Calculated properties

When RhCo [P-6m2, no. 187] is calculated with DFT (PBEsol), the net moment is 0.95 μB per atom.

When VWS2Se2 [P3m1, no. 156] is calculated with DFT-LDA, the net moment is 0.02 μB per atom.

When CoFe2O4 (spinel, Fd-3m) at ambient pressure is measured, the saturation moment per atom is 0.529 μB (0 K). When CoFe2O4 [Fd-3m] (at 5 GPa) is calculated with revTPSS, the net moment is 0.71 μB per atom.

We ran PBE+U on KCr4Mn3O12 [Im-3] and found that its net moment is 1.10 μB per atom.

When CoMg3O4 [Pm, no. 6] is calculated with DFT-LDA, the net moment is 0.00 μB per atom.

When AgInV2O6 [P4/mmm, no. 123] is calculated with PBE+U (remark: doubtful), the net moment is 0.16 μB per atom.

We ran PBE+U on Mn2Zr2O7 [Ima2, no. 46] and found that its net moment is 0.73 μB per atom.

We ran DFT (PBEsol) on Co6TiSiGe5 [P6mm, no. 183] and found that its net moment is 0.02 μB per atom.

We ran HSE06 hybrid DFT on TiVO4 [Pmc2_1, no. 26] and found that its net moment is 0.17 μB per atom.

When Cd2CrO4 [I4/mmm, no. 139] (at 15 gigapascals) is calculated with DFT (PBEsol), the net moment is 0.26 μB per atom.

When CsCl-type TmCd [Pm-3m] is calculated with DFT-LDA, the net moment is 0.61 μB per atom.

When Ba3RuTi2O9 [P4/mmm, no. 123] is calculated with DFT (PBE) (remark: doubtful), the net moment is 0.04 μB per atom.

When CaHfCo5Ni5 [Cmm2, no. 35] (-3.6% strain along the [010] axis, no transverse cell relaxation) is calculated with DFT-LDA (remark: doubtful), the net moment is 0.55 μB per atom.

We ran PBE+rVV10L on AuInCr4S8 [F-43m, no. 216] ((001)-layered antiferromagnetic order) and found that its net moment is 0.00 μB per atom.

We ran DFT-LDA on Cr2MnSb3 [P-3m1, no. 164] (remark: doubtful) and found that its net moment is 0.31 μB per atom.

We ran rev-vdW-DF2 on CoNiI4 [C2/m] (+3% biaxial strain in the (100) plane) and found that its net moment is 0.49 μB per atom.

We ran r2SCAN meta-GGA on olivine LiFeAsO4 [Pnma, no. 62] and found that its net moment is 0.00 μB per atom.

When Mn3CoSi4 [R3] (-3% uniaxial strain along [0001]) is calculated with DFT (PBE), the net moment is 0.22 μB per atom.

When FeZnGeO4 [Pnma, no. 62] is calculated with PBE+U, the net moment is 0.00 μB per atom.

When MnSb (P63/mmc) is measured, the saturation moment per atom is 1.76 μB (extrapolated to 0 K). When hexagonal MnSb is calculated with DFT (PBEsol) (remark: not the ground state), the net moment is 0.00 μB per atom.

When ErGa2 [P6/mmm, no. 191] (+1% (10-10) biaxial strain, out-of-plane dimension fixed) is calculated with SCAN, the net moment is 0.97 μB per atom.

We ran DFT (PBEsol) on VO2 [I4/mmm, no. 139] and found that its net moment is 0.31 μB per atom.

We ran DFT (PBEsol) on RuMnO4 [Pmmm, no. 47] (-3% (001) biaxial strain, out-of-plane dimension fixed) and found that its net moment is 0.01 μB per atom.

We ran DFT (PBEsol) on Cs2Ni2Cl3I3 [Cm, no. 8] (FM ordering) and found that its net moment is 0.40 μB per atom.